amorphous SiO2 with 4.1 OH/nm², bis(cyclopentadienyl)dimethylhafnium adsorbed, A = 1.45 nm² per cell by transition-state theory on optB88-vdW//r2SCAN+rVV10 (remark: not checked against measurements; one patch of a glass that a learned potential made; the slab has a lower form) => Arrhenius desorption activation energy of the intact molecule at 250 °C 1.32 eV, common logarithm of k_des in s⁻¹ for the molecularly adsorbed species leaving intact at 150 °C 2.4, common logarithm of k_des in s⁻¹ for the molecularly adsorbed species leaving intact at 250 °C 5.5, common logarithm of k_des in s⁻¹ for the molecularly adsorbed species leaving intact at 350 °C 7.5, common logarithm of k_des in s⁻¹ for the molecularly adsorbed species leaving intact at 450 °C 8.9
a-InGaZnO4 (low density, 5.53 g/cc), O atom (bonded to 1 In, 1 Ga and 1 Zn; 3.11 Å from the defect) at an O vacancy holding two H (charge 0; as two H on metals; the missing O was bonded to 1 In and 2 Ga; nearest metals Ga at 1.6 Å, In at 2.2 Å, Ga at 2.5 Å, Zn at 2.9 Å and Ga at 3.6 Å) by LAK on r2SCAN geometries (remark: such values missed their lab check; a learned potential made the glass) => oxygen-17 quadrupolar coupling C_Q -4.03 MHz
InGaZnO4 in the R3m structure with 25% Ta occupancy of the Ga positions (dopant density 3.1×10²¹ cm⁻³), Ga and Zn occupying separate layers, ordered neutral dopants, lattice vectors from the r2SCAN-relaxed undoped crystal by DFT (r2SCAN) (remark: not checked against measurements) => mean linear eigenstrain of the cell 1.492 %, relative change in lattice parameter c on relaxing the cell 1.132 %, lattice strain ε_⊥c for an unconstrained cell 1.673 %, fractional lattice constant change divided by dopant number density 4.87 Å3, computed lattice-strain contribution to the doping-induced band gap change -0.164 eV
isolated slab with 8 metal-atom layers built from bulk ferroelectric Pca21 ZrO2 in the (011) orientation, polar along c, each face carrying 3 HCl per 38 Å² surface cell by r2SCAN on r2SCAN+rVV10 geometries (remark: not checked against measurements; it may have no barrier to the lower form; some molecules are loosely bound and turn easily; sensitive to the arrangement of H; only metastable) => vacuum level (VL) offset of the +P face with respect to the −P face -1.16 eV